PBEsol ΔSCF on r²SCAN+rVV10 geometries predicts that a surface Cu atom (bonded to 9 Cu, and to O of the adsorbate; level with the adsorbate-free surface's top heavy atom) beside reacted MoOCl4 (split into Cl3MoO (on Cu) and Cl (on Cu)) on adsorbate-free Cu(111) (coverage = 1.14/nm2) (remark: its lab check passed, but had no case like this; other products may be lower) has a core-level Cu 2p3/2 binding energy (from the Fermi level, calibrated to one measured line) of 932.68 eV and a core-level Cu 2p3/2 binding-energy shift (relative to the substrate's own line) of -0.13 eV.